* SrRh2SiGe (P4/nmm, tetragonal): r²SCAN (remark: doubtful) density of states within about 0.2 eV of the Fermi energy 0.515 states/eV per atom
* Zn4Cu3 (I4/mmm, tetragonal): HSE12s (remark: doubtful: it relaxed to a cell whose proportions differ from the given one's by over 8%) density of states within about 0.2 eV of the Fermi energy 0.191 states/eV per atom
* TiPdGe (P-6m2, hexagonal): DFT-LDA density of states within about 0.2 eV of the Fermi energy 0.575 states/eV per atom
* PtCu3 (P4/nmm, tetragonal), biaxial ε∥ = +1.2%, (001) plane: r²SCAN density of states within about 0.2 eV of the Fermi energy 0.455 states/eV per atom, average in-plane stress (tensile positive) 1.077 GPa